First-principles data

CCSD(T)//ωB97X-D3(BJ) gives the gas-phase dipolar dissociation e⁻ + GaH₂(OH₂) → GaH₂⁻ + H₂O⁺ + e⁻ (remark: not checked against measurements) a thermochemical reaction threshold ΔE(0 K) of 11.72 eV. harmonic transition-state theory on RPBE//rev-vdW-DF2 predicts that the reaction MoO2Br2* + SiCl3* → MoO2Br* + SiBrCl3* on Si-terminated tetragonal MoSi2(112) (remark: further bonds break past the saddle) has a log10 of the forward reaction rate per site in s⁻¹ at unit coverages and 200 °C of 2.0, a log10 of the forward reaction rate per site in s⁻¹ at unit coverages and 300 °C of 3.8 and a log10 of the forward reaction rate per site in s⁻¹ at unit coverages and 400 °C of 5.1. r²SCAN+rVV10//rev-vdW-DF2 predicts that HCHO adsorbed on Al/Rh-terminated RhAl(110) (remark: the same calculation in rev-vdW-DF2 missed its lab check) has an adsorption energy ΔE_ads (exothermic negative) of -1.41 eV and an energy of formation from CH₄(g), H₂O(g) and H₂(g) of 1.20 eV. scalar-relativistic r²SCAN predicts that the argon–technetium neutral-atom pair in isolation (lowest electronic state found, positive if the Tc end is positive) has a net electric dipole at a pair distance of 1.2 Å of 0.82 D, a net electric dipole at a pair distance of 1.3 Å of 0.84 D, a net electric dipole at a pair distance of 1.4 Å of 0.68 D, a net electric dipole at a pair distance of 1.5 Å of 0.46 D, a net electric dipole at a pair distance of 1.6 Å of 0.25 D and a net electric dipole at a pair distance of 1.8 Å of -0.11 D. HSE06 gives Ti at the Ga position in alpha-Ga₂O₃ (remark: this method missed its lab check on levels) a no-phonon line energy for hole trapping by the defect in charge state 0 of 3.94 eV, a Franck-Condon shift dFC for capture of a hole by a center of charge 0 of 1.11 eV, a mean phonon energy of the q → q + 1 hole-capture transition with q = 0 of 76 meV, a Huang–Rhys factor S (lower bound, hole capture, q = 0) of 14.6, a classical barrier for nonradiative hole capture in charge state 0 of 1.80 eV and a PL peak position for radiative hole capture by the 0 charge state of 2.83 eV. r2SCAN predicts that an In atom (neighbours O at 2.07, 2.08, 2.13, 2.15 and 2.15 Å; nearest metal In at 3.16 Å) in amorphous oxide with a metal composition of In:Ga:Zn = 3:1:1 (defect-free, quenched sample 4) (remark: not checked against measurements; a learned potential made the glass) has an initial-state ΔBE(In 1s) vs. the In mean in the defect-free film of 0.34 eV. HSE06-D3(BJ)//r²SCAN+rVV10 gives the etch step (*Si)2(*SiCl)SiCl + HCl(g) → (*Si)(*SiCl)SiCl2 + *SiH (HCl breaking the Si-Si back bond) on dimer-reconstructed Si(100)-(2×1) surface with each dimer atom capped by one Cl (1.18 nm² cell) (remark: r2SCAN+rVV10 missed its lab check on barriers) an activation energy Ea, referenced to the adsorbed state of 1.71 eV, an energy of the TS referenced to the separated reactants of 1.54 eV, an activation energy of the reverse reaction of 1.34 eV and an overall activation energy, taken as the largest climb from any state to a later one of 1.71 eV. rev-vdW-DF2 gives CH₃_S defect in free-standing single-layer 2H-MoS₂ (remark: the same atoms are lower as another defect; not checked against measurements) a formation energy when neutral (from graphite, H2 gas and α-S) of 3.11 eV. RPBE + Boltzmann transport gives hcp Ca (P63/mmc) an a-axis phonon-limited resistivity at 373 K of 10.3 micro-ohm cm, a phonon-limited electrical resistivity along c at 373 K of 8.01 micro-ohm cm and a ρph,avg at 373 K (average over directions) of 9.38 micro-ohm cm. PBE0-D3(BJ)/SMD//B3LYP-D4 gives the reaction of Zr(OH)₃(OZrF(OH)₂) with H₂O₂ in water to yield ZrF(OH)₂(OOH) and Zr(OH)₄ (undissociated molecules at 1 mol/L in pure water, no explicit solvent) (remark: checked against only a few measurements) a ΔrG(25 °C) of 9.3 kJ mol⁻¹. r²SCAN + a Boltzmann size-effect model predicts that tetragonal YC2 (I4/mmm) ((101) top surface, current along [010], single crystal with fully diffuse surfaces) (remark: not checked against measurements; its bulk resistivity comes from a calculation that missed its lab check) has a 295 K resistivity of a square nanowire, 5 nm × 5 nm cross-section of 48.9 micro-ohm cm, a 295 K resistivity of a square nanowire, 10 nm × 10 nm cross-section of 32.5 micro-ohm cm and a 295 K resistivity of a square nanowire, 20 nm × 20 nm cross-section of 24.5 micro-ohm cm. harmonic transition-state theory on rev-vdW-DF2 gives AlH₃(N(CH₃)₃)(ads) → AlH₂(N(CH₃)₃)(ads) + H(ads) on IrAl(110) (Al/Ir-terminated) (remark: this method missed its lab check on barriers; it probably has a faster way to split) a log10 of the forward rate constant in s⁻¹ at 200 °C of 11.9, a log10 of the forward rate constant in s⁻¹ at 300 °C of 12.1, a log10 of the forward rate constant in s⁻¹ at 400 °C of 12.3 and a log10 of the reactive uptake coefficient per gas-surface collision at T = 300 °C of 0.0. LAK on r²SCAN geometries predicts that a Ga atom (bonded to 4 O; 3.66 Å from the defect) (the higher in coupling of 2 such) at an O vacancy holding one H (charge +1; as H on metal; the missing O was bonded to 3 Ga and 1 Zn; nearest metals Ga at 2.1 Å, Zn at 2.2 Å, Ga at 2.4 Å, Ga at 2.5 Å and Ga at 3.1 Å) in InGaZnO₄ (amorphous, low density, 5.53 g/cm³) (remark: such values missed their lab check; a learned potential made the glass; the structure isn't a minimum in HSE06) has a nuclear quadrupole coupling constant C_Q of ⁷¹Ga of -17.0 MHz. CCSD(T)//ωB97X-D3(BJ) gives the gas-phase dissociative electron attachment e⁻ + IrMe(CO)2 → IrMe(CO)⁻ + CO (remark: not checked against measurements) a thermochemical reaction threshold ΔE(0 K) of -0.28 eV. CCSD(T)//ωB97X-D3(BJ) predicts that gaseous SnI3 (name: tin triiodide) (remark: not checked against measurements) has a vertical IP of 8.13 eV, an adiabatic ionization potential of 7.64 eV and an electron affinity (adiabatic) of 3.91 eV. HSE06-D3(BJ) on r²SCAN+rVV10 geometries gives one S atom on free-standing monolayer h-BN with a divacancy (remark: barely checked against measurements) an adsorption energy at the most favorable site (isolated-atom reference, positive if exothermic) of 6.88 eV and an energy relative to an adatom on the pristine sheet (at its deepest site) of -6.11 eV.